Compound  Space group  Functional  Median energy of optical transitions [eV]
Bi3ScO6  R-3  DFT-PBEsol  5.474